r2SCAN+rVV10 run on dried amorphous SiO2, with strained, exposed Si and 1.4 free OH per nm², reaction HfCl4 → HfCl3* + Cl* at a full inhibitor layer of (dimethylamino)trimethylsilane (bound by SiMe3(NMe2) → SiC3H9* + C2H6N*; 0.7 per nm²), 1.45 nm² cell (remark: not checked against measurements; one patch of a glass that a learned potential made; the slab has a lower form) finished: TS energy relative to separated reactants = -0.17 eV, activation energy from the adsorbed state = 0.80 eV, transition-state destabilization by the inhibitor (positive if raised), inhibited minus uninhibited surface at their respective best sites = 0.81 eV, ΔEr for forming the adsorbed products from the non-interacting reactants = -1.41 eV
transition-state theory on optB88-vdW//r2SCAN+rVV10 run on bare TiN(100), tricarbonyl(trimethylenemethane)ruthenium adsorbed on a full inhibitor layer of 1,2-ethanedithiol (bound by ethanedithiol → C2H5S2* + ½ H2; 3.4 per nm²), less one molecule per cell,, 1.78 nm² cell, gas at 10 Pa (remark: not checked against measurements; the reference layer relaxed to a lower form; with estimated vibrations) finished: log10(θ) at adsorption-desorption equilibrium for the intact molecule, 250 °C, reactions ignored = -5.4
optB88-vdW//r2SCAN+rVV10 run on amorphous HfO2 surface bearing 6.7 OH groups per nm², reaction O-[C3H9Si]* + InCp → O-In* + [C3H9Si]C5H5 (InCp = (cyclopentadienyl)indium) at a full inhibitor layer of (dimethylamino)trimethylsilane (bound by SiMe3(NMe2) + H* → SiC3H9* + C2H7N; 2.5 per nm²), cell footprint 1.19 nm² (remark: not checked against measurements; one patch of a glass that a learned potential made) finished: ΔEr for forming the adsorbed products from the non-interacting reactants = 0.26 eV, energy of the separated products relative to the separated reactants = 0.75 eV
transition-state theory on optB88-vdW//r2SCAN+rVV10 run on clean Cu(111), reaction NiCp2 → C10H9Ni* + H* (by C-H scission; NiCp2 = bis(cyclopentadienyl)nickel) at a full inhibitor layer of aniline (bound by aniline → C6H6N* + ½ H2; 5.4 per nm²), lateral cell area 1.48 nm², under 10 Pa of gas (remark: not checked against measurements; a surface atom is drawn up, over an unknown barrier; from a constrained structure, not a true saddle; its electronic state is in doubt; with estimated vibrations) finished: activation energy for reaction out of the adsorbed state from the Arrhenius equation at 250 °C = 2.81 eV, log10 of the rate constant from the adsorbed state in s⁻¹ at 250 °C = -13.9, decadic logarithm of the reaction probability per incident molecule at 250 °C = -26.5
transition-state theory on rev-vdW-DF2//r2SCAN+rVV10 run on bare W(110), reaction [C3H4F3S]* + HfCl4 → Cl* + [C3H4F3S]HfCl3 at a full inhibitor layer of CF3C2H4SH (bound by CF3C2H4SH → C3H4SF3* + ½ H2; 6.1 per nm²), less one molecule per cell,, 1.48 nm² cell, gas at 10 Pa (remark: not checked against measurements; from a constrained structure, not a true saddle; the reference layer relaxed to a lower form; the top may be a constrained point on the way into the layer; with estimated vibrations) finished: activation energy for reaction out of the adsorbed state from the Arrhenius equation at 250 °C = 1.97 eV, log10 of the rate constant from the adsorbed state in s⁻¹ at 250 °C = -7.3, log10(k_−1/s⁻¹) for the reverse step at 250 °C = 1.2, decadic logarithm of the reaction probability per incident molecule at 250 °C = -22.0
transition-state theory on optB88-vdW//r2SCAN+rVV10 run on clean Ru(0001), reaction [C5H14NSi]* + HfCpCl3 → Cl* + [C5H14NSi]Hf(C5H5)Cl2* (HfCpCl3 = trichloro(cyclopentadienyl)hafnium) at a full inhibitor layer of (dimethylamino)trimethylsilane (bound by SiMe3(NMe2) → SiC5H14N* + ½ H2; 1.9 per nm²), lateral cell area 1.57 nm², under 10 Pa of gas (remark: not checked against measurements; an unconfirmed saddle; with estimated vibrations) finished: log10 of the rate constant from the adsorbed state in s⁻¹ at 250 °C = 0.5